Calculated properties

gallium monotelluride, two-dimensional structure
functional: GGA-PBEsol
calculated energy band gap: 1.5 eV

orthorhombic tridymite (silicon(IV) oxide) in C222_1, No. 20, -2.4% (100) biaxial strain
functional: GGA-PBEsol
largest Si–ligand distance in the first coordination shell: 1.624 Å
out-of-plane strain ε⊥ for the (100) orientation: -1.161 %

K3ZnH5 (potassium zinc hydride) in I4/mcm, No. 140, -0.75% (001) biaxial strain
functional: GGA-PBEsol
out-of-plane strain ε⊥ for the (001) orientation: 0.478 %

rock salt lithium chloride, (001)-plane biaxial strain: +2%, cell clamped out of plane
functional: WC
calculated energy band gap: 6.1 eV
measured: unstrained LiCl (NaCl structure, Fm-3m): band gap 9.4 eV

Pb2Zn2S3Se in P3m1, No. 156, constrained to the Cd2Zn2S3Se lattice
functional: LDA
CBM effective mass: 0.47 mₑ

WMoS4, sheet, +1% biaxial strain in its plane
functional: GGA-PBEsol
IP: 5.9 eV

BaSrIrO4 (barium strontium iridium oxide) in I4mm, No. 107, +1.6% (001) biaxial strain
functional: SevenNet-l3i5 (machine-learned potential)
average volume per atom: 15 Å^3/atom

Hf3Mo3C2N4 in P3m1, No. 156, +0.75% (11-20) biaxial strain
functional: LDA
average volume per atom: 11 Å^3/atom

Zn6As3BrCl2 in P31m, No. 157, constrained to the Zn6P3BrCl2 lattice
functional: PBE+D3(BJ)
average nearest-neighbor distance ⟨dNN⟩: 2.381 Å
mean distance between the arsenic site and the 4 closest atoms: 2.315 Å

ZrPdCo2Si4 (zirconium palladium cobalt silicide) in Pm, No. 6, pressurized to 8 GPa
functional: PET-OMAD-S (machine-learned potential)
average volume per atom: 13 Å^3/atom

Ru-Cu-Al compound Ru3Cu4Al3 in Pm, No. 6, pressurized to 10 GPa
functional: revTPSS
density of states within about 0.2 eV of the Fermi energy: 0.522 states/eV per atom

CoSnH3 (cobalt tin hydride) in Cmcm, No. 63, +3% uniaxial deformation along [001], cell otherwise fixed
functional: PBE+D3(BJ)
density of states within about 0.2 eV of the Fermi energy: 0.405 states/eV per atom
strain energy: 2.476 meV atom⁻¹
applied uniaxial stress (σ > 0 for tension): 2.843 GPa